formula & system & functional & remark & result \\
\hline
the reaction Ru(dmpd)2* + H* → Ru(dmpd)* + Hdmpd* on Ru(10-11) & Hdmpd: 2,4-dimethyl-1,3-pentadiene, dmpd: 2,4-dimethylpentadienyl & harmonic transition-state theory on RPBE//rev-vdW-DF2 & the path may rise further; only an estimate, as no saddle converged & log10 of the forward rate constant in s⁻¹ at 200 °C, per site at unit coverages 0.2; log10 of the forward rate constant in s⁻¹ at 300 °C, per site at unit coverages 2.4; log10 of the forward rate constant in s⁻¹ at 400 °C, per site at unit coverages 3.9; log10 of the reverse rate constant in s⁻¹ at 300 °C, per site at unit coverages -22.5 \\
*NBN → *BN + *N over Mo(321) & - & harmonic transition-state theory on optB88-vdW//rev-vdW-DF2 & the same calculation in rev-vdW-DF2 missed its lab check on barriers & 200 °C forward rate constant, log10(k/s⁻¹) 2.6; 300 °C forward rate constant, log10(k/s⁻¹) 4.4; 400 °C forward rate constant, log10(k/s⁻¹) 5.6; log10 of the reverse rate constant in s⁻¹ at 300 °C, per site at unit coverages 3.6 \\